DFT results

crystal & case & method & remark & transition level above valence band of amorphous InGaZnO4 (+1/-1) [eV] \\
\hline
interstitial H near the interface of amorphous SiO2 on amorphous InGaZnO4 (model 2) & on the a-InGaZnO4 side, 0.8 Å from interface 2, bonds: 1 O at charge +1, 1 Ga and 1 In at charge -1 & r2SCAN meta-GGA & one site in one model; one charge is only metastable; its depth differs with its charge; the same calculation in HSE06 missed its lab check & 2.57 \\